Simulation summary

| Crystal | Symmetry | System | Method | Isotopically pure lattice thermal conductivity [W/mK] | κ_lat (grain size 100 nm) [W/mK] | Phonon thermal diffusivity [mm²/s] |
|---|---|---|---|---|---|---|
| Sr2(CN2)Cl2 | C2/m | at 600 K | r²SCAN | 2.3 | 1.9 | 1.3 |